| Formula | Space group | System | Method | Result |
|---|---|---|---|---|
| NiCoFe₂ | Cmmm | - | MACE-MPA-0 (machine-learned potential) | Voigt–Reuss–Hill shear modulus 56.34 GPa; VRH Young's modulus 150.5 GPa; Poisson's ratio (Hill) 0.335; isotropic aggregate VP 5.231 km s⁻¹; transverse elastic wave velocity in the polycrystal 2.604 km s⁻¹; θD from elastic constants 385.9 K |
| Co₄WAl | F4̄3m | - | MACE-MPA-0 (machine-learned potential) | Voigt–Reuss–Hill shear modulus 83.77 GPa; VRH Young's modulus 222.5 GPa; elastic stiffness coefficient c11 300.5 GPa; elastic stiffness coefficient c12 172.9 GPa; elastic stiffness coefficient c44 100.5 GPa |
| Ta2VOs | Fm-3m | - | PET-OMat-S (machine-learned potential) | Voigt–Reuss–Hill shear modulus 93.67 GPa; VRH Young's modulus 248.8 GPa; elastic stiffness coefficient c11 390.2 GPa; elastic stiffness coefficient c12 166.6 GPa; elastic stiffness coefficient c44 83.23 GPa; Poisson's ratio (Hill) 0.328 |
| BaSe | Fm3̄m | on the lattice of BaS | WC | Voigt–Reuss–Hill shear modulus 26.72 GPa; VRH Young's modulus 70.11 GPa; elastic stiffness coefficient c11 150.3 GPa; elastic stiffness coefficient c12 17.97 GPa; elastic stiffness coefficient c44 13.01 GPa |